Computed values

With DFT (PBEsol), we obtain for Ba<sub>2</sub>PtPdGa<sub>6</sub> (#166) a calculated band gap of 0.0 eV.
With PBE0, we obtain for the point defect In<sub>Ga</sub> (site 2 of 2) in MnGa<sub>2</sub>S<sub>2</sub>Se<sub>2</sub> (#1) (sublattice concentration 1/10) a calculated widest gap near the Fermi level of 3.389 eV, a calculated gap between filled and empty levels of 3.389 eV, a net spin moment of the cell of 25 μB and a largest spin moment on one atom of 4.498 μB.
Calculations on a 2D sheet of MgMn<sub>2</sub>Cl<sub>6</sub> (#12) (2-layer) with r2SCAN meta-GGA (remark: not the ground state) yield a largest spin moment on one atom of 4.568 μB.
Calculations on GeSb<sub>4</sub>S<sub>7</sub> (#164) with r²SCAN+rVV10 yield a lattice constant a of 3.873 Å and a lattice constant c of 21.68 Å.
With DFT (PBEsol), we obtain for Co2Pd5Ni4 (P2/m) a density of states within about 0.4 eV of the Fermi level of 1.268 states/eV per atom, a spin polarisation near the Fermi level of -51.69 % and a largest spin moment on one atom of 1.891 μB.
With DFT (PBEsol), we obtain for the (100) surface plane of CaCO<sub>3</sub>-IIIb (#2) (thickness t = 8.7 Å) a mean distance to the nearest neighbour of 1.483 Å, a distance between the film's outermost nuclei of 6.951 Å and a shortest distance between two atoms of 1.262 Å.
Calculations on the (100) surface plane of Ta<sub>2</sub>Si (#62) (thickness t = 10.1 Å) with MS-PBEl yield a density of states within about 0.2 eV of the Fermi level of 0.627 states/eV per atom.
Calculations on the point defect O<sub>i</sub><sup>0</sup> in Mg<sub>2</sub>Pt<sub>6</sub>B (#123) (relative to the pure elements, supercell of 36 atoms) with HSE06 hybrid DFT (remark: doubtful: it includes the strain energy of another functional's geometry) yield a formation energy of 0.7 eV.
Calculations on ordered Mg<sub>0.5</sub>Zn<sub>0.5</sub>O (#129) with DFT (PBEsol) yield a volume of 10 Å³ per atom.
With r²SCAN+rVV10, we obtain for the point defect V<sub>Al</sub><sup>0</sup> in ordered In<sub>0.2</sub>Ga<sub>0.6</sub>Al<sub>0.2</sub>N (#44) (simulation box of 50 atoms) a net spin moment of the cell of 3 μB and a largest spin moment on one atom of 0.598 μB.
Calculations on the point defect Bi<sub>Sn</sub> in SrSn<sub>2</sub> (#164) (sublattice concentration 1/18) with DFT (PBEsol) yield a density of states within about 0.4 eV of the Fermi level of 0.196 states/eV per atom.
Calculations on HfTiN2 (R-3m) with r2SCAN meta-GGA yield a lattice constant a of 3.119 Å and a lattice constant c of 15.12 Å.
Calculations on Pb3ZnSTeSe2 (Amm2) with r2SCAN meta-GGA yield a highest zone-centre vibration of the computed cell of 216.1 cm⁻¹.
With SOGGA, we obtain for the point defect P<sub>Mg</sub> in MgVO<sub>3</sub> (#63) (sublattice concentration 1/6) a net spin moment of the cell of 6.999 μB and a largest spin moment on one atom of 1.805 μB.
With HSE06 hybrid DFT, we obtain for the (110) surface plane of IrRh<sub>2</sub>Pt (#123) (thickness t = 9.6 Å) a calculated band gap of 0.0 eV.
With SG4, we obtain for the point defect V<sub>Ba</sub><sup>0</sup> (site 2 of 2) in Ba<sub>3</sub>ScPb<sub>2</sub>O<sub>9</sub> (#164) (relative to the pure elements, supercell of 30 atoms) a formation energy of 9.2 eV.
With DFT (PBEsol), we obtain for a (0001) film of Cr3N2 (about 7 Å thick) a lattice constant a of 4.654 Å, a mean distance to the nearest neighbour of 1.849 Å and a height between the outermost atoms of 6.506 Å.
Calculations on ZnSe (#136) with DFT (PBEsol) (remark: doubtful: the k-mesh, or the interpolation on it, may be too coarse) yield a reflectance at 589 nm of 23.30 %, a refractive index at 589 nm of 2.844 and an extinction coefficient at 589 nm of 0.235. When ZnSe (F-43m) is measured, the refractive index is 2.42 (mid-infrared).
Calculations on the point defect V<sub>Mn</sub><sup>0</sup> in Mg<sub>2</sub>MnRh<sub>3</sub> (#123) (simulation box of 24 atoms) with r2SCAN meta-GGA yield a density of states within about 0.4 eV of the Fermi level of 0.716 states/eV per atom, a spin polarisation near the Fermi level of 8.73 %, a net spin moment of the cell of 3.639 μB and a largest spin moment on one atom of 3.958 μB.
With HSE06 hybrid DFT, we obtain for the (001) surface plane of TaNb<sub>2</sub>Ge<sub>6</sub> (#21) (thickness t = 20.2 Å) a work function of 4.4 eV.
With HSE06 hybrid DFT, we obtain for the (11-20) surface plane of ordered Mg<sub>0.2</sub>Cd<sub>0.8</sub>S<sub>0.4</sub>Te<sub>0.6</sub> (#160) (thickness t = 4.4 Å) a calculated smallest direct gap of 3.047 eV.
With r²SCAN+rVV10, we obtain for CaMg2Cu4 (I4/mmm) (remark: doubtful: it includes the strain energy of another functional's geometry) a formation energy of 0.0 eV per atom.
With HSE03, we obtain for Sn<sub>3</sub>PtS<sub>7</sub>Te (#160) a calculated band gap of 0.9 eV.
With DFT (PBEsol), we obtain for the point defect V<sub>N</sub><sup>0</sup> (site 3 of 4) in ordered Sc<sub>0.625</sub>In<sub>0.375</sub>N (#47) (relative to the pure elements, supercell of 32 atoms) a formation energy of 2.6 eV.